Computed values

GGA-PBEsol predicts that AgCo [Pmm2, no. 25] (in the unit cell of CoCu) has an average nearest-neighbor distance of 2.382 Å and a mean bond length between the Ag site and its 12 nearest neighbours of 2.502 Å.

GGA-PBEsol predicts that InNb4C3 [P63/mmc, no. 194] (+1.6% strain along the [0001] axis, no transverse cell relaxation) has an average nearest-neighbor distance of 2.301 Å, a min. C–1NN distance of 2.155 Å and a first-shell C bond distance (max.) of 2.252 Å.

LDA gives Al2Ta5TiC4 [P3m1, no. 156] (-2.4% strain along the [11-20] axis, no transverse cell relaxation) an average nearest-neighbor distance of 2.241 Å, a min. Ti–1NN distance of 2.059 Å and a first-shell Ti bond distance (max.) of 2.075 Å.

GGA-PBE gives hexagonal TiB2 (under +3.38% shear between [0001] and [1-100]) an average nearest-neighbor distance of 1.947 Å, a min. Ti–1NN distance of 2.340 Å and a first-shell Ti bond distance (max.) of 2.420 Å.

GGA-PBE predicts that ZrHfAl4C5 [R3m, no. 160] (-3% equibiaxial strain in (11-20), other strain components zero) has an average nearest-neighbor distance of 2.039 Å, a min. C–1NN distance of 1.897 Å and a first-shell C bond distance (max.) of 2.355 Å.

r²SCAN gives a nanosheet of InSe an average nearest-neighbor distance of 2.652 Å, a vertical height h between the lowest and highest atoms of 5.327 Å, an a-axis length of 4.036 Å and a mean bond length between the In site and its 4 nearest neighbours of 2.688 Å.

GGA-PBEsol predicts that Ag2CaGeO4 [I-42m, no. 121] (+2.4% strain along the [100] axis, no transverse cell relaxation) has an average nearest-neighbor distance of 1.977 Å, a min. Ge–1NN distance of 1.779 Å and a first-shell Ge bond distance (max.) of 1.779 Å.

r²SCAN predicts that Hf2BiNaO6 [Fm-3m, no. 225] (in the unit cell of NaBiTi2O6) has an average nearest-neighbor distance of 2.093 Å and a mean bond length between the Hf site and its 6 nearest neighbours of 1.933 Å.

GGA-PBEsol gives Cd2NiH4 [Cmmm] (on the lattice of Mg2NiH4) an average nearest-neighbor distance of 1.721 Å and a mean bond length between the Cd site and its 8 nearest neighbours of 2.262 Å.

GGA-PBEsol predicts that a sheet of PtSe2 (+0.75% biaxial strain in its plane) has an average nearest-neighbor distance of 2.503 Å, a vertical height h between the lowest and highest atoms of 2.562 Å, a min. Pt–1NN distance of 2.503 Å and a first-shell Pt bond distance (max.) of 2.503 Å.

GGA-PBE predicts that Ti4S7Se [R3m, no. 160] (in the unit cell of Ge4S7Se) has an average nearest-neighbor distance of 2.404 Å and a mean bond length between the Ti site and its 6 nearest neighbours of 2.462 Å.

GGA-PBEsol predicts that a nanosheet of AlPSe2Te2 has an average nearest-neighbor distance of 2.557 Å, a vertical height h between the lowest and highest atoms of 3.411 Å, an a-axis length of 3.420 Å, a length of lattice vector b of 6.508 Å and a mean bond length between the P site and its 6 nearest neighbours of 2.607 Å.

GGA-PBEsol gives a sheet of ZrTiSeS3O2 (+4% biaxial strain in its plane) an average nearest-neighbor distance of 2.070 Å, a vertical height h between the lowest and highest atoms of 5.921 Å, a min. O–1NN distance of 1.723 Å and a first-shell O bond distance (max.) of 1.849 Å.

GGA-PBE predicts that a nanosheet of TiTe2 has an average nearest-neighbor distance of 2.781 Å, a vertical height h between the lowest and highest atoms of 3.491 Å, an a-axis length of 3.750 Å and a mean bond length between the Te site and its 3 nearest neighbours of 2.781 Å.

r²SCAN gives HfV2H4 [I41/a] (-1.5% biaxial strain in the (001) plane, other dimensions held) an average nearest-neighbor distance of 1.807 Å, a min. V–1NN distance of 1.775 Å and a first-shell V bond distance (max.) of 1.804 Å.

GGA-PBE gives a nanosheet of SnSSe an average nearest-neighbor distance of 2.698 Å, a vertical height h between the lowest and highest atoms of 3.338 Å, an a-axis length of 3.707 Å and a mean bond length between the Sn site and its 6 nearest neighbours of 2.715 Å.

PBE+D3(BJ) gives romarchite (SnO) (+3.6% equibiaxial strain in (001), other strain components zero) an average nearest-neighbor distance of 2.279 Å, a min. O–1NN distance of 2.279 Å and a first-shell O bond distance (max.) of 2.279 Å.

GGA-PBEsol predicts that Sn2GeSiO8 [Cmmm, no. 65] (+2.4% strain along the [001] axis, no transverse cell relaxation) has an average nearest-neighbor distance of 1.880 Å, a min. Ge–1NN distance of 1.862 Å and a first-shell Ge bond distance (max.) of 1.994 Å.

GGA-PBEsol predicts that a nanosheet of WSSe (both in-plane lattice constants changed by -0.75%) has an average nearest-neighbor distance of 2.438 Å, a vertical height h between the lowest and highest atoms of 3.261 Å, a min. W–1NN distance of 2.400 Å and a first-shell W bond distance (max.) of 2.515 Å.

GGA-PBEsol gives Ti3HfSe8 [Cmmm, no. 65] (in the unit cell of HfZr3Se8) an average nearest-neighbor distance of 2.706 Å and a mean bond length between the Ti site and its 8 nearest neighbours of 2.804 Å.

GGA-PBE gives GaSb2PAs2 [I-4m2, no. 119] (in the unit cell of GaAl2PAs2) an average nearest-neighbor distance of 2.387 Å and a mean bond length between the Sb site and its 4 nearest neighbours of 2.527 Å.

GGA-PBE predicts that MgZnIn4N4F4 [F-43m] (on the lattice of MgZnSc4N4F4) has an average nearest-neighbor distance of 2.010 Å and a mean bond length between the In site and its 3 nearest neighbours of 2.170 Å.

GGA-PBEsol predicts that CaCl2 [Fm-3m, no. 225] (under +1.12% shear between [110] and [001]) has an average nearest-neighbor distance of 2.857 Å, a min. Cl–1NN distance of 2.857 Å and a first-shell Cl bond distance (max.) of 2.880 Å.

GGA-PBE gives a nanosheet of Bi2ZnTe4 (both in-plane lattice constants changed by +1.2%) an average nearest-neighbor distance of 3.017 Å, a vertical height h between the lowest and highest atoms of 10.69 Å, a min. Bi–1NN distance of 3.066 Å and a first-shell Bi bond distance (max.) of 3.309 Å.